crystal	space group	system	functional	remark	result
(110)-oriented silicon with hydrogen surface termination outside the reaction site	-	band of the bend of SiH bonded to three Si (6 modes per cell) at the reacting site after the step SiHCl3(g) → SiHCl2* + Cl* (at two bonded surface atoms (bare Si and bare Si)), 1.3 nm² cell	rev-vdW-DF2	the product may have lower forms	intensity-weighted mean harmonic frequency 607 cm⁻¹
beta-Ga2O3	C2/m	N on O's site next to a vacancy of Ga, charge +3, spin 1/2, on the Ga site with 4 O at a mean 1.84 Å and the O site with 3 Ga at a mean 1.91 Å, about Cs symmetry, nucleus: O with 1 N at 1.32 Å, 1.32 Å from the atom with the most spin	HSE06 hybrid DFT	-	isotropic ¹⁷O HFCC -33.6 MHz; oxygen-17 anisotropic hyperfine constant b, defined by A∥ = a + 2b -28.7 MHz; ¹⁷O NQCC -14.6 MHz; asymmetry parameter η 0.21; atomic spin population (Voronoi partitioning) 0.144 electrons; local s-channel spin population (PAW-sphere projection) 0.004 electrons
gaseous WFCl4	-	name: tetrachlorofluorotungsten	ωB97X-D3(BJ)	-	internuclear separation R(W–F) 1.820 Å; minimum W–Cl distance between central atom and ligand 2.227 Å; longest center-to-ligand W–Cl distance 2.298 Å; smallest Cl–W–Cl valence angle 91 °; θ_max(Cl–W–Cl) 176 °; smallest Cl–W–F bond angle 88 °
near-interface C_Si in SiO2/4H-SiC (polar faces)	-	1.4 Å into the 4H-SiC from interface 2, the C face, (000-1), of 4H-SiC against SiO2, at a site bonded to 4 C	HISS	one site in one model; the same calculation in HSE06 missed its lab check	effective electron correlation energy, U_eff, of the defect in charge state 0 3.76 eV
amorphous SiO2 with 4.1 OH per nm²	-	reaction PhSH → SPh* + H* (by S-H scission, opening one of the surface's Si-O bonds; PhSH = benzenethiol), 1.45 nm² cell	rev-vdW-DF2//r2SCAN+rVV10	not checked against measurements; one patch of a glass that a learned potential made; the slab has a lower form	E(adsorbed products) − E(separated reactants) 0.23 eV
substitutional Ba on the Al site at the 180° domain wall lying in the (10-10) plane of wurtzite AlN	-	the zigzag inversion boundary IDB*, charge -1, one defect per 93 Å² of wall	HSE06 on r2SCAN+rVV10 geometries	not checked against measurements; a deeper place may be missing; uncorrected for its images' field, which can attract the wall	domain-wall binding energy of the defect (positive = bound) 0.108 eV
the aqueous conversion of [Hf(H3SiO4)(OH)5]²⁻ (octahedral, singlet, ligand bound by 1 O, protonated at O ×3) to [Hf(H2SiO4)(OH)4]²⁻ (octahedral, singlet, ligand bound by 2 O, protonated at O ×2)	-	balanced by liquid water; ligand, in any protonation state: silicate	ωB97M-V/SMD//B3LYP-D4 with no outer waters	not checked against measurements	standard Gibbs energy change (ΔG°, 25 °C) 16.3 kJ mol⁻¹
Ta(HBr)NBr2(ads) → TaNBr2(ads) + HBr(ads) on ε-TaN(10-11) (N termination)	-	-	r2SCAN+rVV10//rev-vdW-DF2	the same calculation in rev-vdW-DF2 missed its lab check; no saddle, as the path falls straight to the products	top of the proposed energy profile, referenced to the adsorbed reactant 0.02 eV
an adlayer of atomic Br on Si-terminated Mo5Si3(110)	-	1.01 nm² cell	rev-vdW-DF2	-	electron work function at a surface coverage of 1.0 nm⁻² 4.93 eV; q_Bader per adsorbate (average, 1.0 nm⁻²) -0.46 e; electron work function at a surface coverage of 2.0 nm⁻² 4.94 eV; q_Bader per adsorbate (average, 2.0 nm⁻²) -0.45 e; electron work function at a surface coverage of 3.0 nm⁻² 4.94 eV; q_Bader per adsorbate (average, 3.0 nm⁻²) -0.45 e
bixbyite In2O3	Ia-3, No. 206	Be interstitial migration, path: the lowest for long-range travel, charge +2	DFT (PBEsol)	not checked against measurements	migration barrier 1.53 eV
reaction SiH2Cl2* → SiH2Cl* + Cl* on Co/Si-terminated CoSi(100) precovered with 8.5 Cl per nm²	-	1.17 nm² cell	harmonic transition-state theory on RPBE//rev-vdW-DF2	the surface itself rearranges; the layer rearranges into a higher form than its reference, and a lower one may exist	log10 of the reverse rate constant in s⁻¹ at 300 °C, per site at unit coverages 2.3
amorphous InGaZnO4 of low density (5.53 g/cm³)	-	O atom (bonded to 2 In, 1 Ga and 1 Zn at 1.86 to 2.40 Å), defect-free, quenched sample 4	r2SCAN meta-GGA	such values missed their lab check; a learned potential made the glass; the sign means little, as η is near 1	¹⁷O quadrupolar coupling constant C_Q -1.78 MHz; electric field gradient asymmetry parameter 0.97
Hf0.5Zr0.5O2, polar orthorhombic phase (Pca21)	-	(111) film at -1% biaxial strain, one quasi-random Hf16Zr16O64 cell	r2SCAN+rVV10	-	ECN(Hf) 6.8; d_mean(Hf), bond length 2.126 Å; ECN(Zr) 6.8; d_mean(Zr), bond length 2.139 Å; ECN(O) 3.4; d_mean(O), bond length 2.131 Å
surface reaction CH2NH2_ads → CH2_ads + NH2_ads over Cu(111)	-	-	RPBE//rev-vdW-DF2	not checked against measurements	reaction energy with each species adsorbed separately 0.67 eV
B2 LaMg	-	r2SCAN structure	HSE06 hybrid DFT	-	v_F (Fermi-surface average) 4.64 ×10⁵ m/s
solid Cu4(C3F5O2)4 (C3F5O2 has SMILES O=C([O-])C(F)(F)C(F)(F)F)	-	molecular crystal, space group P-1, 2 formula units per primitive cell, an ordered model of a disordered crystal	r2SCAN-D4//rev-vdW-DF2	the same calculation in rev-vdW-DF2 missed its lab check on differences between like compounds; melting and decomposition are ignored; this method overstates metal-organics' vapor pressures, on average over tenfold; the crystal's bond lengths may be wrong, to judge by measurements; a very soft mode may overstate the entropy and pressure	log10 VP (Pa, 25 °C) -10.2; log10 VP (Pa, 100 °C) -4.0; log10 VP (Pa, 150 °C) -1.1; log10 VP (Pa, 200 °C) 1.1; T_sub(P_vap = 1 Torr) 500 K
reaction N2H4* → 2 NH2* on Ru(0001) precovered with 1.3 (EtCp) per nm²	-	1.59 nm² cell	optB88-vdW//rev-vdW-DF2	the same calculation in rev-vdW-DF2 missed its lab check on clean surfaces' barriers; the clean surface's cell may differ in width	transition-state destabilization relative to the clean surface, both energies referenced to the gas (positive = less stable) 0.27 eV
zircon-type HfSiO4	-	Cl-vacancy pair (Cl(O)–Va(O)), in the lowest form on its migration path	DFT (PBEsol)	a rival form or path lies close; not checked against measurements	lowest eigenvalue of the elastic dipole tensor in charge state +3, with the Fermi level at the VBM (positive for lattice expansion) 4.5 eV; elastic dipole tensor, middle principal component, q = +3, E_F at VBM, positive if the defect expands the lattice 15.2 eV; most positive principal value of the elastic dipole tensor for charge state +3, Fermi level pinned at the VBM (positive for an expansive defect) 20.9 eV
HfZrO4	Pc, No. 7	N at the O position, polar orthorhombic phase, Hf and Zr in alternate (001) planes, charge +1, at a 3-fold site of O, C1 symmetry, atom: the defect's N, with 1 O, 2 Hf and 2 Zr as neighbours	r2SCAN meta-GGA	-	Einstein wavenumber ν̃_E in the stiffest direction with the remaining atoms held fixed 681 cm⁻¹; middle principal Einstein frequency of the atom with the rest of the lattice held fixed 540 cm⁻¹; Einstein-oscillator wavenumber ν̃_E for one atom vibrating along its axis of smallest force constant in an otherwise rigid lattice 420 cm⁻¹
amorphous Si3N4 bearing 4.3 NH2 groups and 4.3 NH groups per square nanometer	-	surface N atom (bonded to H and 2 Si, and to In of the adsorbate; 0.8 Å below the adsorbate-free surface's top heavy atom) beside reacted InMe3 (split into C2H6In (on N) and CH3 (on Si)), coverage 0.86 per nm²	r2SCAN+rVV10	one small patch, and a learned potential made the glass; the surface is metastable, as it has a lower form; other products may be lower	bond distance R(N–H) 1.02 Å; d_min(N–Si) 1.77 Å; d_max(N–Si) 1.86 Å; N–In bond length to the adsorbate 2.27 Å
TaF3(OH)⁺ formation from gas-phase TaF4(OH) (e⁻ + TaF4(OH) → TaF3(OH)⁺ + F + 2e⁻)	-	-	ωB97M-V//ωB97X-D3(BJ)	not checked against measurements	0 K thermochemical threshold energy 13.00 eV
amorphous Al2O3 with 7.2 OH per nm²	-	reaction C3H9OSi* + H* → C3H10OSi at a full inhibitor layer of chlorotrimethylsilane (bound by SiMe3Cl + H* → SiC3H9* + HCl; 2.7 per nm²), 1.11 nm² cell	transition-state theory on r2SCAN+rVV10	this method missed its lab check on layers' densities and losses; one patch of a glass that a learned potential made; the slab has a lower form	log10 of net reaction events per site per second at 150 °C, disregarding competing reactions 3.7; log10 of net reaction events per site per second at 250 °C, disregarding competing reactions 6.6; log10 of net reaction events per site per second at 350 °C, disregarding competing reactions 8.5; log10 of net reaction events per site per second at 450 °C, disregarding competing reactions 9.8
capture of a free electron by vapor-phase W(CO)5(PH3) with dissociation to W(CO)4(PH3)⁻ + CO	-	-	B2GP-PLYP-D3(BJ)//ωB97X-D3(BJ)	not checked against measurements	0 K thermochemical threshold energy 0.35 eV
gas-phase reaction cyclo[C(CH(CH3)2)CH2CH2C(CH3)CHCH] → cyclo[C(CH3)CH2CH2C(CHCH3)CHCH] + CH3	-	-	r2SCAN+rVV10//PBE0-D3(BJ)	-	reaction enthalpy at 298 K 238.4 kJ mol⁻¹
gaseous PhCOOH	-	name: benzoic acid	PBE0-D3(BJ)//ωB97X-D3(BJ)	not checked against measurements	vertical photodetachment energy of the anion 0.51 eV
CaAuIn	Pnma, No. 62	r2SCAN structure, axes b < a < c	LAK	-	areal ballistic conductance for transport normal to the (111) plane 0.359 ×10¹⁵ S/m²
zircon-type ZrSiO4	-	As at the O position	r2SCAN with HSE06 band edges	this method missed its lab check on levels	no-phonon line energy for hole trapping by the defect in charge state -1 4.12 eV; lattice relaxation energy for hole capture by the -1 charge state 1.02 eV; mean energy of the phonons coupled to hole capture by a centre of charge -1 64 meV; HR factor S, lower limit (h⁺ capture, charge state -1) 16.1; crossing-point barrier for nonradiative multiphonon hole capture by the center in charge state -1 2.34 eV; PL FWHM (300 K, hole capture, initial charge -1) 0.65 eV
bare Mo(110) surface relative to amorphous SiO2 with 4.1 OH nm⁻²	-	initial uptake of HfCl4 with no inhibitor, precursor at 10 Pa	transition-state theory on optB88-vdW//r2SCAN+rVV10 (no better than guessing on published processes)	r2SCAN+rVV10 missed its lab check on sticking probabilities; first steps on ideal surfaces, not a film's selectivity; one patch of a glass that a learned potential made; the slab has a lower form; this approach missed its lab check on selectivity; uptake on Mo(110) may be too high	orders of magnitude by which uptake on Mo(110) is faster than on SiO2 at 150 °C 0.0; orders of magnitude by which uptake on Mo(110) is faster than on SiO2 at 250 °C 0.0; orders of magnitude by which uptake on Mo(110) is faster than on SiO2 at 350 °C 0.1
gaseous Ga(NHMe)3	-	name: tris(methylamido)gallium	ωB97M-V without VV10//ωB97X-D3(BJ)	-	permanent dipole moment 0.53 D
the reaction Ru(EtCp)2* → Ru(EtCp)* + (EtCp)* on Ru/Si-terminated CsCl-type RuSi(110)	-	-	harmonic transition-state theory on optB88-vdW//rev-vdW-DF2	the same calculation in rev-vdW-DF2 missed its lab check on barriers; the saddle is mainly another motion than the bond's breaking	decadic logarithm of the forward rate coefficient in s⁻¹ at 200 °C -7.6; decadic logarithm of the forward rate coefficient in s⁻¹ at 300 °C -4.0; decadic logarithm of the forward rate coefficient in s⁻¹ at 400 °C -1.4; log10 of the reverse rate constant in s⁻¹ at 300 °C, per site at unit coverages -10.1; log10 of the reactive uptake coefficient per gas-surface collision at T = 300 °C -12.8
amorphous indium gallium zinc oxide (In:Ga:Zn = 1:3:2 in atomic ratio) with interstitial hydrogen	-	168-atom sample no. 3, Fermi level at the conduction band minimum, against ½H2	HSE06 (relaxed in HSE06)	a learned potential made the glass; not checked against measurements	ΔE_f of the most stable configuration among the sites, q = +1 -0.99 eV; defect formation energy at the lowest-energy site (q = -1, only the hydride counted for q = -1) 0.67 eV; lowest formation energy over all sites for a hydroxyl next to two trapped electrons at charge -1 0.05 eV
heavily doped InP (F-43m) with 3.12% substitution of P by Se ([Se] = 6.1×10²⁰ cm⁻³)	-	periodic array of neutral dopants, at the undoped r2SCAN+rVV10 lattice, no spin-orbit coupling	r2SCAN meta-GGA	not checked against measurements	no. of mobile electrons per dopant atom 1